rVV10 run on Hf3Te2 [#139], Mo-for-Hf substitution (MoHf) (13-fold site), 1/15 substitution finished: density of states within about 0.4 eV of the Fermi energy = 0.586 states/eV per atom
PBEsol run on W3Te4(10-11) slab [#148], film thickness 14.1 Å finished: work function φ = 4.79 eV
r2SCAN run on Hg2MgZn7Se2Te8 [#8] finished: CBM effective mass = 0.10 m0
mBEEF run on Hf2NiC [#63] (remark: doubtful: it includes the strain energy of another functional's geometry) finished: ΔH_f = -0.76 eV atom⁻¹
r2SCAN run on InAl2(11-20) slab [#164], film thickness 7.5 Å (remark: doubtful) finished: density of states within about 0.2 eV of the Fermi energy = 0.404 states/eV per atom
HSE06 run on Pd12CuSn3 [#123] finished: density of states within about 0.4 eV of the Fermi energy = 0.466 states/eV per atom
HSE12s run on inverse spinel nickel cobalt oxide [#74], Mn-for-Co substitution (MnCo) (6-fold site), 1/8 substitution (remark: doubtful: the run may have ended in a false, metastable or unconverged electronic or spin state) finished: density of states within about 0.4 eV of the Fermi energy = 0.106 states/eV per atom, spin polarization near the Fermi level = 100 %
PBEsol run on CsRbBr2F12 [#166] finished: mean atomic volume = 17.8 Å³ per atom
r2SCAN run on ordered PbSe0.6Te0.4 [#71] finished: mean atomic volume = 31.6 Å³ per atom
HSE06 run on SnGe4S4Te [#8] (remark: doubtful: this method may have relaxed the cell to another structure than the given one) finished: calculated maximum gap around the Fermi energy = 0.304 eV, calculated HOMO-LUMO energy gap ΔE_HL = 0.304 eV
SevenNet-0 (machine-learned potential) run on RuNiCuAl2(100) slab [#107], film thickness 8.9 Å finished: surface formation energy = 2.02 J/m2
PBEsol run on Zr8NO2(10-10) slab [#164], film thickness 11.7 Å finished: surface formation energy = 1.60 J/m2
revTPSS run on Sn4S3Se4Te [#6], neutral S-on-Sn antisite defect (SSn) (next to 4 S and 2 Se), 24-atom supercell finished: calculated HOMO-LUMO energy gap ΔE_HL = 0.000 eV
HSE06 run on In4GaAs3Sb2(010) slab [#8], film thickness 6.6 Å finished: ionization potential = 5.12 eV
LDA run on Sn2TiTe3Se3 [#1] (remark: doubtful: it includes the strain energy of another functional's geometry) finished: mixing energy relative to Sn2TiSe6 and Sn2TiTe6 in the P-31m structure = -0.486 meV atom⁻¹
OFR2 run on KInBr3 [#147], Ga-for-In substitution (GaIn) (site 2 of 2), 1/8 substitution finished: calculated maximum gap around the Fermi energy = 2.580 eV, calculated HOMO-LUMO energy gap ΔE_HL = 2.580 eV
HSE06 run on Sr2Ir3AgSn4 [P-4m2], Cu substituting for Ag, 1 in 4 finished: energy of substitution = -0.17 eV
r2SCAN run on Ga6PAs5 [#157], neutral vacant Ga site (VGa) (site 3 of 3), 36-atom supercell finished: mean radial displacement of the defect's first coordination shell (positive outward) = -0.154 angstrom, largest host-atom relaxation distance = 0.257 angstrom
PBEsol run on La2CuZnSi2 [P-6m2] finished: ΔH_f = -0.63 eV atom⁻¹
optB86b-vdW run on ordered Si0.5Sn0.5 [#69], neutral Sn-on-Si antisite defect (SnSi), 48-atom supercell finished: density of states within about 0.4 eV of the Fermi energy = 0.144 states/eV per atom
LDA run on CuGePSe [#160], Bi-for-Se substitution (BiSe), 1/13 substitution finished: density of states within about 0.4 eV of the Fermi energy = 0.256 states/eV per atom
HSE06 run on Co2NiAl(100) slab [#119], film thickness 9.1 Å finished: magnetic moment = 0.93 μB/atom
r2SCAN run on Ti2TaNbN4 [#139] finished: mean atomic volume = 10.1 Å³ per atom
PET-OMat-S (machine-learned potential) run on Ru2CoNi(11-20) slab [#187], film thickness 5.2 Å finished: surface formation energy = 2.66 J/m2